Calculated properties

Formula, Space group, System, Method, Remark, Electron effective mass m* [m0]
CaZrO3, P4mm, -, AM05, -, 0.66
NbVO5, "Cm, No. 8", +1.6% biaxial strain in the (001) plane, LDA, -, 1.04
PbMgZr2O6, R3m, -, PBEsol, -, 0.63
KCu2NbSe4, Ama2, -2.4% biaxial strain in the (001) plane, PBE, doubtful, 1.88
Ba2LaSbO6, "C2/m, No. 12", -, PW91, -, 0.60
PbZrO3, Amm2, "+2% biaxial strain in the (001) plane, other dimensions held", PBE, -, 0.37
4H-SnS2, P63mc, -, GLLB-SC, -, 0.43
LuY2O4Cl, P4/mmm, at 9 GPa, PBE, -, 0.53
CsTlIBr, "P4/mmm, No. 123", -, PBE+rVV10L, -, 0.48
montroydite (HgO), "Pnma, No. 62", +2.25% shear strain between [001] and [100], PBE+D3(BJ), doubtful, 1.25
Ga2PCl, "P-6m2, No. 187", -, rev-vdW-DF2, doubtful, 0.61
delafossite AgTaN2, R-3m, -, r2SCAN, -, 0.37